Formula  Case  Theory  Remark  Result
the gas-phase ion-pair formation e⁻ + SnMe2(vinyl) → SnMe(vinyl)⁺ + CH3⁻ + e⁻  -  r2SCAN-D4//ωB97X-D3(BJ)  not checked against measurements  thermochemical threshold E_th(0 K) 9.24 eV
electron-impact dissociative attachment of CoOI gas forming CoI and O⁻  -  CCSD(T)//ωB97X-D3(BJ)  not checked against measurements  thermochemical threshold E_th(0 K) 3.01 eV
gaseous AlH3(PMe3)⁻  doublet, in loosely held pieces, anion of: trihydrido(trimethylphosphine)aluminium  ωB97X-D3(BJ)  the ion is at best metastable  Hirshfeld charge q(Al) -0.19 e; net Hirshfeld spin population at the Al site 0.84
a single H adatom on bare rutile TiO2(110)  -  transition-state theory on r2SCAN+rVV10  this method missed its lab check on barriers; may depend on the cell and k-mesh; depends on the slab's thickness; the prefactor is assumed, and may be tenfold off  hop frequency per pathway in the easiest direction at 25 °C 7e-08 s⁻¹; hop frequency per pathway in the easiest direction at 100 °C 0.00090 s⁻¹; hop frequency per pathway in the easiest direction at 250 °C 47 s⁻¹; hop frequency per pathway in the easiest direction at 400 °C 21000 s⁻¹
dissociation of adsorbed HCO into adsorbed CH and an adsorbed O atom on Si-terminated PtSi(011) (axes b < a < c)  -  harmonic transition-state theory on r2SCAN+rVV10//rev-vdW-DF2  the same calculation in rev-vdW-DF2 missed its lab check on barriers  log10 k_fwd (s⁻¹) at 200 °C -0.4; log10 k_fwd (s⁻¹) at 300 °C 2.1; log10 k_fwd (s⁻¹) at 400 °C 3.8
Mo(110), with half a layer of O in threefold hollows (2×1)  surface Mo atom (bonded to O and 10 Mo, and to Cl of the adsorbate; 1.1 Å below the adsorbate-free surface's top heavy atom; one of 4 alike) beside the adsorbed product of the step TiCl4 → TiCl3* + Cl*, coverage 0.89 per nm²  r2SCAN+rVV10  the product may have lower forms  Mo–O bond length 2.39 Å; minimum Mo–Mo bond length 2.58 Å; maximum bond distance r_max(Mo–Mo) 3.27 Å; bond length between surface Mo and adsorbate Cl 2.52 Å
the aqueous cleavage of the Si-N bond of Si(OH)3-NH2 (a cluster model of silicon nitride) by acid hydrolysis with H3O⁺  4 further explicit waters, etchant at 1 mol/L, associative path  PBE0-D3(BJ)/SMD//B3LYP-D4  this method missed its lab check; the change with temperature is unreliable; ωB97M-V's Si-N barriers are far below those from measured etch rates  decadic logarithm of the Eyring–Polanyi rate per bond in s⁻¹ at 80 °C with etchant at 1 mol dm⁻³ 9.0; decadic logarithm of the Eyring–Polanyi rate per bond in s⁻¹ at 160 °C with etchant at 1 mol dm⁻³ 9.2
gallium zinc oxide (amorphous, 1 Ga per 2 Zn)  random atom, without defects  LAK ΔSCF on r2SCAN geometries  not checked against measurements; a learned potential made the glass  O 1s core-level shift (CLS) from the mean O 1s BE of the defect-free film, maximum across 16 sites 0.55 eV; site-to-site variation (1σ) in the O 1s core-level shift across 16 sites 0.38 eV; ΔBE(O 1s) vs. the defect-free film's O mean, avg. of the 3 sites bonded to 2 Ga + 2 Zn 0.23 eV; ΔBE(O 1s) vs. the defect-free film's O mean, avg. of the 4 sites bonded to 1 Ga + 2 Zn -0.46 eV; ΔBE(O 1s) vs. the defect-free film's O mean, avg. of the 5 sites bonded to 1 Ga + 3 Zn 0.31 eV; mean Zn 2p core-level binding-energy shift over 4 sites (relative to the Zn mean in the defect-free film) 0.12 eV